Calculated properties

r2SCAN+rVV10 run on Hf2SSeTe2 (P3m1), P3m1 order with 20% unlike pairs finished: DOS near E_F (about ±0.4 eV) = 0.162 states/eV per atom
DFT-PBE run on tetragonal MgSn₅As₄ (magnesium tin arsenide) (P-42m) finished: volume per atom = 30.5 Å^3/atom